- NiWHf₂ [#123]: GGA-PBEsol ΔEf -0.17 eV/atom
- AlCo₂Ge₂ [#164]: SCAN (remark: doubtful: it includes the strain energy of another functional's geometry) ΔEf -0.32 eV/atom
- Sc₂SeTe [#194]: GGA-PBEsol ΔEf -1.40 eV/atom
- AlTi₂C [#166]: GGA-PBEsol ΔEf -0.72 eV/atom
- TiW₃C₄ [#65]: r²SCAN ΔEf -0.18 eV/atom
- SnGePAs [R3m]: HSE (remark: doubtful: it includes the strain energy of another functional's geometry) ΔEf 0.17 eV/atom
- HgMgZnS2Se [Pm]: r²SCAN ΔEf -0.90 eV/atom
- Tl2PbGeBr6 [R3]: MS0 (remark: doubtful: it includes the strain energy of another functional's geometry) ΔEf -0.83 eV/atom
- SnSi₃GeO₉ [#5]: r²SCAN ΔEf -2.46 eV/atom
- SnAl₅Fe₄Mn₂ [#44]: r²SCAN ΔEf -0.06 eV/atom
- CoMnLa₂Si₆ [#38]: mBEEF ΔEf -0.43 eV/atom
- Al₄GaP₅ [#82]: GGA-PBEsol ΔEf -0.54 eV/atom